{"formula": "chalcostibite-type CuSbSe2", "case": "point defect Te_Sb", "xc": "r2SCAN+rVV10 with HSE06 band edges", "300 K emission peak width (FWHM) for capture of a VBM hole by the 0 charge state [eV]": 0.31}